Computed values

- ordered Hf₀.₂₅Ti₀.₇₅O₂ in P2: HSE06, of the electrons alone, at long wavelengths birefringence 0.156, index of refraction (n) 2.315
- SrCd₂Sb₂ in P3̄m1: r²SCAN+rVV10 total magnetic moment per atom 0.00 μB/atom
- Co₃RuB₄ in Pm, gap: HSE06, wavelength: 248, period: 100, width: 30, height: 150: Meep, on r²SCAN WGP extinction ratio at 248 nm 36.5 dB, optical transmission through the wire-grid polarizer (WGP) at 248 nm 43 %
- Mg₄CuAg₃Sb₄ in I4̄m2, ion: Ag, by: vacancy, directions: 1: a learned potential (on structures that it relaxed and DFT didn't) Ag vacancy migration barrier along the lowest-energy path (machine-learning potential) 0.79 eV
- wurtz-stannite Ag₂CdGeS₄: HSEsol total magnetic moment per atom 0.00 μB/atom
- Mg3VO2N2 in R-3m: DFT (r2SCAN) ρ 4.13 g cm⁻³, formation energy with respect to competing phases 22 meV/atom, E_coh 5.20 eV per atom, DOS at the Fermi level 0.09 per eV per atom
- iron telluride in P6₃/mmc: DFT (r2SCAN) ρ 7.28 g cm⁻³; vs experimental value: FeTe (P4/nmm): density = 6.8 g/cm³
- Co₂AlGe₂ in P3̄m1: DFT (r2SCAN) enthalpy of formation -0.18 eV per atom
- KBaBiUO₇ (110) in Ama2: DFT (r2SCAN) E_surf 0.59 J/m²
- LiPr₂FeO₆ (112̄) in P2₁/c: DFT (r2SCAN) E_surf 1.22 J/m²
- La₃AlTe₆ in Cmc2₁, temperature: 300: Boltzmann equation in r²SCAN average lattice thermal conductivity at room temperature from the Boltzmann transport equation with r2SCAN 1.40 W m⁻¹ K⁻¹, κ_lat along the lowest-conductivity axis (T = 300 K, BTE, r²SCAN) 1.22 W m⁻¹ K⁻¹, κL,max/κL,min at room temperature (r2SCAN, BTE) 1.22, mean relative phonon linewidth at room temperature (BTE, r2SCAN) 1.30 %, fraction of the phonon thermal conductivity carried by interband tunneling at room temperature (r2SCAN BTE) 8.44 %
- LaNiGa₂ in I4₁/amd: DFT (r2SCAN) ρ 7.08 g cm⁻³, formation energy with respect to competing phases -6 meV/atom, E_coh 4.24 eV per atom, DOS at the Fermi level 0.66 per eV per atom